Crystal	Symmetry	Theory	Result
C₁₄H₁₉N	P-1	r2SCAN+rVV10	carbon 2p occupation number per atom 2.9; centre of gravity of the occupied C 2p states with respect to the top of the valence band -4.83 eV; hydrogen 1s occupation number per atom 0.7; centre of gravity of the occupied H 1s states with respect to the top of the valence band -5.39 eV; nitrogen 2p occupation number per atom 3.9; centre of gravity of the occupied N 2p states with respect to the top of the valence band -3.91 eV
LaScGa2	Fm-3m	r2SCAN	lanthanum 5d occupation number per atom 2.5; occupied La 5d band centre relative to E_F -2.49 eV; lanthanum 4f occupation number per atom 0.2; occupied La 4f band centre relative to E_F -1.08 eV; scandium 3d occupation number per atom 1.6; occupied Sc 3d band centre relative to E_F -1.43 eV
Bi₂CaMgSr	Cmc2₁	r2SCAN+rVV10	bismuth 6s occupation number per atom 1.8; centre of gravity of the occupied Bi 6s states with respect to the top of the valence band -10.64 eV; bismuth 6p occupation number per atom 4.9; centre of gravity of the occupied Bi 6p states with respect to the top of the valence band -2.04 eV
NbNi₁₂Si₃	P4/mmm	r2SCAN	niobium 4d occupation number per atom 4.4; occupied Nb 4d band centre relative to E_F -3.98 eV; nickel 3d occupation number per atom 8.9; occupied Ni 3d band centre relative to E_F -2.42 eV; silicon 3p occupation number per atom 3.0; occupied Si 3p band centre relative to E_F -5.25 eV
CoIr	C2/m	r2SCAN	cobalt 3d occupation number per atom 7.6; occupied Co 3d band centre relative to E_F -2.74 eV; iridium 5d occupation number per atom 8.0; occupied Ir 5d band centre relative to E_F -3.64 eV
Cl₆Rb₃Sn	P2₁/c	r2SCAN+rVV10	rubidium 4p occupation number per atom 6.0; centre of gravity of the occupied Rb 4p states with respect to the top of the valence band -10.66 eV; tin 5s occupation number per atom 1.5; centre of gravity of the occupied Sn 5s states with respect to the top of the valence band -6.12 eV; tin 5p occupation number per atom 1.6; chlorine 3p occupation number per atom 5.6
Al₄La₃Pd₄	Immm	r2SCAN	lanthanum 5d occupation number per atom 2.2; occupied La 5d band centre relative to E_F -2.50 eV; lanthanum 4f occupation number per atom 0.2; occupied La 4f band centre relative to E_F -2.03 eV; palladium 4d occupation number per atom 9.2; occupied Pd 4d band centre relative to E_F -3.62 eV
CaPd6Al12	R-3m	r2SCAN	palladium 4d occupation number per atom 9.3; occupied Pd 4d band centre relative to E_F -4.43 eV; aluminum 3p occupation number per atom 2.2; occupied Al 3p band centre relative to E_F -3.71 eV
LiNbO3-type manganese metastannate	-	r2SCAN+U	oxygen 2p occupation number per atom 5.1; centre of gravity of the occupied O 2p states with respect to the top of the valence band -3.48 eV
C₂In₂Ti₃V	P3m1	r2SCAN	titanium 3d occupation number per atom 2.8; occupied Ti 3d band centre relative to E_F -2.38 eV; vanadium 3d occupation number per atom 3.8; occupied V 3d band centre relative to E_F -2.31 eV; indium 5s occupation number per atom 1.2; occupied In 5s band centre relative to E_F -5.65 eV
AsClEuO₂	P2₁/m	r2SCAN	europium 5d occupation number per atom 0.8; centre of gravity of the occupied Eu 5d states with respect to the top of the valence band -6.00 eV; europium 4f occupation number per atom 6.9; centre of gravity of the occupied Eu 4f states with respect to the top of the valence band -0.14 eV; arsenic 4s occupation number per atom 1.4; centre of gravity of the occupied As 4s states with respect to the top of the valence band -10.53 eV
AgAuLa₂	Pm	r2SCAN	gold 5d occupation number per atom 9.5; occupied Au 5d band centre relative to E_F -4.94 eV
C₂₂H₃₀NiS₄	P-1	r2SCAN+rVV10	nickel 3d occupation number per atom 8.8; centre of gravity of the occupied Ni 3d states with respect to the top of the valence band -1.59 eV; carbon 2p occupation number per atom 3.2; hydrogen 1s occupation number per atom 0.7; centre of gravity of the occupied H 1s states with respect to the top of the valence band -6.35 eV; sulfur 3p occupation number per atom 4.3
Sc3Pd2Au2	C2/m	r2SCAN	scandium 3d occupation number per atom 1.8; occupied Sc 3d band centre relative to E_F -2.35 eV; palladium 4d occupation number per atom 9.3; occupied Pd 4d band centre relative to E_F -3.14 eV; gold 5d occupation number per atom 9.6; occupied Au 5d band centre relative to E_F -5.28 eV
Nd3CuGeSe7	P63	r2SCAN+rVV10	neodymium 5d occupation number per atom 1.9; copper 3d occupation number per atom 9.7; centre of gravity of the occupied Cu 3d states with respect to the top of the valence band -1.74 eV; germanium 4s occupation number per atom 1.3; centre of gravity of the occupied Ge 4s states with respect to the top of the valence band -9.76 eV; germanium 4p occupation number per atom 2.2
CrSe₄Te₂V₂	Pc	r2SCAN+rVV10	chromium 3d occupation number per atom 5.1; occupied Cr 3d band centre relative to E_F -1.89 eV; vanadium 3d occupation number per atom 3.8; occupied V 3d band centre relative to E_F -2.05 eV; tellurium 5s occupation number per atom 1.8; occupied Te 5s band centre relative to E_F -11.25 eV
Ca₂NiO₆Sb	P2₁/m	r2SCAN+U	oxygen 2p occupation number per atom 5.2; occupied O 2p band centre relative to E_F -2.34 eV
CuGe₂Sc₂	P4/mbm	r2SCAN	germanium 4p occupation number per atom 3.2; occupied Ge 4p band centre relative to E_F -3.16 eV
Sc8P3OS3	R-3m	r2SCAN	scandium 3d occupation number per atom 1.8; occupied Sc 3d band centre relative to E_F -2.89 eV; phosphorus 3p occupation number per atom 4.0; occupied P 3p band centre relative to E_F -3.57 eV; oxygen 2p occupation number per atom 5.0; occupied O 2p band centre relative to E_F -6.14 eV
C₇H₁₁NO₄	P2₁	r2SCAN+rVV10	nitrogen 2p occupation number per atom 3.4; centre of gravity of the occupied N 2p states with respect to the top of the valence band -4.72 eV
C₁₂H₁₆Cl₅N₂Sb	P-1	r2SCAN+rVV10	antimony 5p occupation number per atom 1.6; centre of gravity of the occupied Sb 5p states with respect to the top of the valence band -3.80 eV; carbon 2p occupation number per atom 2.7; centre of gravity of the occupied C 2p states with respect to the top of the valence band -5.49 eV; chlorine 3p occupation number per atom 5.5; centre of gravity of the occupied Cl 3p states with respect to the top of the valence band -2.13 eV
Y2ScZn3	P4/mmm	r2SCAN	yttrium 4d occupation number per atom 2.5; occupied Y 4d band centre relative to E_F -1.76 eV; scandium 3d occupation number per atom 2.1; occupied Sc 3d band centre relative to E_F -1.50 eV; zinc 3d occupation number per atom 9.9; occupied Zn 3d band centre relative to E_F -7.20 eV
CuGa₅Ru₄	P4/mmm	r2SCAN	gallium 4p occupation number per atom 2.1; occupied Ga 4p band centre relative to E_F -4.16 eV
Cu₈SiZn₃	P1	r2SCAN	copper 3d occupation number per atom 9.8; occupied Cu 3d band centre relative to E_F -3.44 eV; zinc 3d occupation number per atom 10; occupied Zn 3d band centre relative to E_F -7.85 eV; silicon 3p occupation number per atom 3.6; occupied Si 3p band centre relative to E_F -4.57 eV